Crystal	Symmetry	Case	Functional	Remark	Result
perovskite BaTiO₃:Sr,Zr (2 Sr_Ba + 2 Zr_Ti per 8 f.u.)	-	unstressed Cm phase, single quasi-random configuration, pseudocubic frame with a ≤ b ≤ c	r²SCAN+rVV10	this method missed its lab check; the cell is polar, so this may be a frozen ferroelectric's response	soft-mode wavenumber along a 203 cm⁻¹; soft-mode frequency along the b axis 203 cm⁻¹; soft-mode frequency along the c axis 153 cm⁻¹; soft-mode fraction of the ionic dielectric constant along a 0.20; relative contribution of the soft mode to the lattice dielectric constant along b 0.20; relative contribution of the soft mode to the lattice dielectric constant along c 0.13
polar orthorhombic (Pca21) Hf₀.₅Zr₀.₅O₂ with Mg on 6.25% of the cation sites and compensating vacancies on 3.12% of the O sites	-	(111) thin film, in-plane biaxial strain +2%, one Hf₁₅Zr₁₅Mg₂O₆₂ quasirandom supercell, homogeneous ferroelectric switching along the Pbcm path in which O²⁻ penetrates the cation planes	HSE06 on r²SCAN+rVV10 geometries	-	calculated bandgap (at the transition state) 4.7 eV
HfB₂	P6/mmm, hexagonal	vacancy-assisted rhodium migration, substitutional on the Hf site, paired with a Hf vacancy, chemical potentials limited by the elemental phases or spontaneous vacancy formation, competing compounds neglected	r²SCAN	this method missed its lab check; may not be converged with the cell's size; diffusion in real samples may be far faster	activation energy of diffusion with equilibrium vacancies, Hf-rich 9.11 eV; activation energy of diffusion with equilibrium vacancies, B-rich 5.90 eV
indium gallium oxide (amorphous, 1 In per 5 Ga)	-	O atom (bonded to 3 Ga; 2.01 Å from the defect) at an O vacancy with two H 4.0 and 5.8 Å away (charge +2; as one H on metal and a hydroxyl; the missing O was bonded to 3 Ga; the metals nearest to the vacant site are Ga at 2.1 Å, Ga at 2.2 Å, Ga at 2.6 Å, Ga at 2.8 Å and Ga at 3.0 Å)	LAK on r²SCAN geometries	such values missed their lab check; a learned potential made the glass; includes a lasting rearrangement of the glass	C_Q (e²qQ/h) of ¹⁷O 5.89 MHz
the reaction CH3CH2OH* → CH3CHOH* + H* on Mo(110) precovered with 3.6 PF3 per nm²	-	1.12 nm² cell	optB88-vdW//rev-vdW-DF2	the same calculation in rev-vdW-DF2 missed its lab check on clean surfaces' barriers	reaction barrier measured from the adsorbed reactant 0.88 eV; Ea of the reverse step, with the products adsorbed apart as the reference 1.01 eV; transition-state energy relative to that on the clean surface, both referenced to the gas phase -0.30 eV
indium gallium oxide (amorphous, 1 In per 1 Ga)	-	O atom (bonded to 2 In and 1 Ga; 2.87 Å from the defect) at an O vacancy holding two H (charge +2; as one H on metal and a hydroxyl; the missing O was bonded to 3 Ga; nearest metals Ga at 1.9 Å, Ga at 2.0 Å, Ga at 2.4 Å, In at 3.3 Å and Ga at 3.3 Å)	r²SCAN	such values missed their lab check; a learned potential made the glass	C_Q (e²qQ/h) of ¹⁷O 6.21 MHz; quadrupole asymmetry parameter η 0.25
wurtzite AlN	P63mc	Mg on Al's site next to Ti on Al's site, charge -1, spin 1/2, about Cs symmetry, nucleus: Al with 4 N at 1.87 to 1.91 Å, 3.18 Å from the atom with the most spin, mean of 2 alike	r²SCAN on HSE06 geometries	the isotropic part lacks core polarization	isotropic hyperfine parameter a for ²⁷Al 10.7 MHz; axial part b of the aluminum-27 hyperfine interaction (A∥ = A_iso + 2b) 1.04 MHz
threefold-coordinated Si atom (O_3≡Si•) near the interface of SiO₂ on Si(001) (model 3)	-	3.6 Å into the amorphous SiO2 from interface 2, total charge 0, reaction: Si-H + NH3 → Si-NH2 + H2	r²SCAN+rVV10	one path at one site in one model; the products have a lower arrangement; not checked against measurements	ΔE of the final state (reference: passivated site alone at q = 0 and free NH₃) -0.53 eV
interstitially dissolved N in the subsurface region of Ti₅Si₃(0001) terminated by Si and Ti	-	least strongly bound atom of the N adlayer (10.4 nm⁻², 5 per cell), lowest-energy site at a depth of up to 2.15 Å, other adatoms remaining on the surface	RPBE on rescaled rev-vdW-DF2 geometries	the same calculation in rev-vdW-DF2 missed its lab check on pure metals; metastable, as a structure with one of the layer's atoms under the surface lies lower; reference state: metastable, as a structure with one of the layer's atoms under the surface lies lower	energy difference ΔE with respect to N at the surface adsorption site -2.91 eV
Si-precovered Rh(211) (3.7 Si per nm²) with adsorbed SiH₃	-	1.07 nm² of surface per periodic cell	optB88-vdW//rev-vdW-DF2	the same calculation in rev-vdW-DF2 missed its lab check on clean surfaces; an adsorbed state may be short-lived	ΔE_form (ref. SiH₄(g) and H₂(g)) -2.22 eV
a-Al₂O₃ with OH coverage of 7.2 nm⁻²	-	C atom (in a molecule with no bond to the surface; bonded to 2 F and 2 C; one of 4 alike) of intact adsorbed octafluorocyclobutane, coverage = 0.90/nm2	HSE06 ΔSCF on r²SCAN+rVV10 geometries	not checked against measurements; one small patch, and a learned potential made the glass; the surface is metastable, as it has a lower form; a bond of the surface opens	core-level C 1s binding-energy shift (relative to C bonded to 2 F and 2 C in gaseous C4F8) -0.89 eV
Si(001)-(2×1):H surface (termination intact outside the sites involved)	-	band of the symmetric Ge-H stretch of GeH3 bonded to Ge (one mode per cell) at the reacting site after the step Ge2H6(g) → GeH3* + GeH3* (at the two atoms of one dimer (bare Si and bare Ge)), cell covering 2.4 square nanometres	GGA-PBEsol	not checked against measurements; the product may have lower forms; rough, from few k-points	infrared intensity per cell, sum of the two in-plane polarizations 34 km/mol
NbN	P-6m2, hexagonal	Clᵢ migration, at the highest saddle point of the 3D migration path, Cl with 1 N and 1 Nb neighbors and host N off-site, while at the energy minimum Cl displaces one N and sits on its site	r²SCAN	-	net Bader charge of chlorine -0.50 e; Bader atomic volume of chlorine 11.2 Å3
CH₃OH/Ru(0001) precovered with hfac at a density of 1.3 nm⁻²	-	1.59 nm² cell, hfac: hexafluoroacetylacetonate	rev-vdW-DF2	this method missed its lab check on clean surfaces	surface binding energy of the adsorbate, Eb (negative if bound) -1.19 eV
a free-standing (110) film of 8 cation layers cut from tetragonal (P42/nmc) HfO2	-	indexed on a 3.6 × 3.6 × 5.2 Å cell, bare	r²SCAN on r²SCAN+rVV10 geometries	not checked against measurements; it may have no barrier to the lower form; only metastable	absolute vacuum-level difference between the two surfaces 0.07 eV
reaction Co(tmeda)Cl2* → Co(tmeda)Cl* + Cl* on Si-terminated CoSi2(111) precovered with 6.1 I per nm²	-	1.49 nm² cell, tmeda: tetramethylethylenediamine	RPBE//rev-vdW-DF2	the layer rearranges into a higher form than its reference, and a lower one may exist; the search may have missed a lower arrangement of the layer; any barrier to entering the layer is left out; no saddle, and the path may rise further	E_max(proposed path) − E(gas-phase reactant) 3.14 eV
V_Si near the SiO₂/4H-SiC(1-100) interface	-	site bonded to 3 C + 1 O, 4H-SiC region, 0.2 Å from interface 2	HSE	one site in one model; one charge is only metastable; this method missed its lab check	trap energy ET − EV for the -2/-3 transition, with EV of 4H-SiC 3.15 eV; energy of the 4H-SiC CBM above the -2/-3 transition level -0.02 eV; Et − Ev (-2/-3), a-SiO₂ 5.65 eV; (-2/-3) charge transition level below the CBM of amorphous SiO₂ 1.82 eV; trap energy ET − EV for the -3/-4 transition, with EV of 4H-SiC 3.70 eV; energy of the 4H-SiC CBM above the -3/-4 transition level -0.57 eV
amorphous SiO2 with 1.4 free OH per nm²	-	etch step (*O)Si(OH)3 + H2O(g) + H2O(g) → *OH + H2O(g) + Si(OH)4(g) (H2O breaking the last Si-O back bond, with a second H2O as the proton's relay; once the site has reacted with 2 H2O), at the Si that starts bonded to O at 1.62, O at 1.62, O at 1.63 and O at 1.64 Å, whose 1.64 Å bond breaks, 1.45 nm² cell	r²SCAN+rVV10	this method missed its lab check on barriers; a higher saddle may lie on the way; one patch of a glass that a learned potential made; one site of one small amorphous model; the surface is metastable, as it has a lower form	activation energy from the adsorbed state 1.09 eV; E(TS) − E(separated reactants) -0.24 eV; backward activation energy Ea,b (adsorbed products as reference) 0.69 eV; overall Ea (max. rise from any state to a later one, incl. desorption) 2.28 eV
Pt deposition on an Pt(111) substrate by thermal ALD with sequential exposures to PtF₆ and then (CH₃)₃CNH₂	-	doses: 10 Pa for 2 s then 100 Pa for 10 s, with 5 s purges	a mean-field microkinetic model on r²SCAN+rVV10//rev-vdW-DF2 (worse than guessing on published processes)	this model missed its lab check; no growth of Pt, with solid C favoured; that may be false, as this functional puts deposition too far uphill	net Pt growth per cycle at 300 °C 0.00 atoms/nm²
amorphous phase of In-Ga-Zn-O with 2:2:1 cation stoichiometry	-	metal atom (of those within 4 Å) whose 1s level changes most at interstitial H (charge +1)	LAK ΔSCF on r²SCAN geometries	not checked against measurements; a learned potential made the glass; without the cell's charged background, about 0.2 eV higher per unit of positive charge; some sites include a lasting rearrangement of the glass	Zn 2p core-level shift (CLS) averaged over 11 Zn sites and referenced to the mean Zn binding energy in the defect-free film 0.14 eV; lower end of the range of Zn 2p binding-energy shifts ΔEb at 11 Zn sites (zero at the Zn mean of the film without defects) -0.33 eV
amorphous Hf2Si2O5N2	-	reaction Si-O + H2 → Si-H + H-O of one molecule with one Si-O bond, at one 1.63 Å bond picked for a low product, with the attacked Si bonded to 1 O and 3 N, and the leaving O to 1 Si and 2 Hf at angles of 123° and 126° to the bond	PBE0-D3(BJ) on r²SCAN+rVV10 geometries	barely checked against measurements; a learned potential made the glass; probably about 0.2 eV too low, to judge by coupled cluster on molecules; the search is unsure in glasses with a metal; the highest of 2 saddles; a higher saddle may lie on the way	energy of the activated complex relative to the free gas and the bare glass 3.31 eV; energy barrier relative to the most stable pre-reaction complex at the bond 3.57 eV
indium zinc oxide (amorphous, 1 In per 5 Zn)	-	O atom (bonded to 4 Zn; 3.06 Å from the defect) at an O vacancy with one H 4.0 Å away (charge -1; as H on metal; the missing O was bonded to 4 Zn; the metals nearest to the vacant site are In at 1.9 Å, Zn at 2.0 Å, Zn at 2.0 Å, Zn at 2.0 Å and In at 3.2 Å)	LAK on r²SCAN geometries	such values missed their lab check; a learned potential made the glass; it may ionize in a larger cell; metals trap two of the electrons, and in HSE06 such forms are almost never as stable as charge +1	C_Q (e²qQ/h) of ¹⁷O -2.74 MHz
cubic Dy₂O₃	-	interstitial gold atom	DD-RSH-CAM	this charge state isn't settled	minimum Au–O interatomic distance in charge state -2 2.46 Å; minimum Au–O interatomic distance in charge state -3 2.50 Å
pristine Ir(111)	-	C atom (bonded to H and 2 C, and to Ir of the surface; C-C 1.44 to 1.48 Å, C-surface Ir 2.16 Å) of intact adsorbed Ir(acac)3, coverage = 0.63/nm2	r²SCAN+rVV10	-	bond length d(C-H) 1.09 Å; height above the topmost non-hydrogen atom of the adsorbate-free surface 2.2 Å
unsupported (001) nanosheet comprising 6 cationic layers of t-ZrO₂ (P42/nmc)	-	Miller indices referred to a 3.6 × 3.6 × 5.2 Å cell, 1 NH₃ adsorbed per 26 Å² surface cell on each side	LDA on r²SCAN+rVV10 geometries	not checked against measurements; the film left that phase as it relaxed, and what it became depends on the search	surface excess energy per unit area relative to the parent crystal and gaseous NH₃ at 0 K, averaged over both sides 0.586 J m-2
adsorbed cobalt cluster of 4 atoms on clean IrO₂(110)	-	unreacted with the surface	r²SCAN+rVV10	this method missed its lab check; the thin slab distorts	flat-lying to heaped or upright conversion energy 1.16 eV
single-layer MoS₂ with an amorphous SiO₂ overlayer	-	S atom (bonded to 3 Mo at 2.35 to 2.36 Å; 1.0 Å from the defect's centre; 1.6 Å into the monolayer MoS2 from the interface) at an S vacancy (charge 0; 1.5 Å into the monolayer MoS2 from the interface) in a stack	HSE06 on HSE06+D3(BJ) geometries	one small model of the interface; includes a wider rearrangement of the stack; atoms move off their sites	ground-state IAO charge of S -0.17 e
2×1-reconstructed clean Ge(001)	-	reaction AsH3(g) → AsH2* + H* (dissociative adsorption; AsH2 goes to the B atom and H to the Ge atom) at the two atoms of one dimer (bare Ge and bare B), cell cross-section 2.56 nm² parallel to the surface	transition-state theory on rev-vdW-DF2//r²SCAN+rVV10	r2SCAN+rVV10 missed its lab check on barriers	log₁₀ of the rate of crossing the barrier from the gas, per free site, in s⁻¹, at p = 1 Torr and T = 300 °C 3.1; log₁₀ of the rate of crossing the barrier from the gas, per free site, in s⁻¹, at p = 1 Torr and T = 400 °C 3.0; log₁₀ of the rate of crossing the barrier from the gas, per free site, in s⁻¹, at p = 1 Torr and T = 500 °C 2.9; log₁₀ of the first-order rate constant for reaction from the adsorbed state, in s⁻¹, at 300 °C 8.8; log₁₀ of the first-order rate constant for reaction from the adsorbed state, in s⁻¹, at 400 °C 9.4; log₁₀ of the first-order rate constant for reaction from the adsorbed state, in s⁻¹, at 500 °C 9.9
gallium zinc oxide (amorphous, 2 Ga per 1 Zn)	-	O atom (bonded to 2 Ga and 1 Zn; 3.72 Å from the defect) at an O vacancy holding two H (charge 0; as two H on metals; the missing O was bonded to 2 Ga and 2 Zn; nearest metals Zn at 1.7 Å, Ga at 2.0 Å, Ga at 2.2 Å, Zn at 2.4 Å and Zn at 3.5 Å)	LAK on r²SCAN geometries	such values missed their lab check; a learned potential made the glass	C_Q (e²qQ/h) of ¹⁷O 6.21 MHz
ZrHfO₄	Pc, monoclinic	lanthanum on the zirconium site complexed with aluminum on the hafnium site, polar orthorhombic phase, Hf and Zr in alternate (001) planes, charge -1, spin 1/2, about C1 symmetry, nucleus: La with 8 O at 2.32 to 2.75 Å, part of the defect, 2.5 Å from the atom with the most spin	DD-PBE0 on HSE06 geometries	this charge is never the stable one; the isotropic part lacks core polarization	¹³⁹La isotropic hyperfine coupling constant 40.5 MHz; lanthanum-139 axial hyperfine parameter b (with A∥ = a + 2b) 18.2 MHz
the aqueous cleavage of the Si-O bond of Si(OH)2F-OSiH3 (a cluster model of SiO2) by OH⁻	-	6 further explicit waters, etchant at 1 mol/L, associative path	r²SCAN-D4/SMD//B3LYP-D4	this method missed its lab check	G(product complex) − G(separated reactants) at 25 °C -34.7 kJ/mol
vacancy-compensated La-doped zinc-blende ZnO (La on 12.5% and vacancies on 6.25% of cation sites)	-	no applied stress, one SQS realization with cell contents Zn₃₉La₆O₄₈	GGA-PBEsol	not checked against measurements	energy relative to the wurtzite phase 20.3 meV per formula unit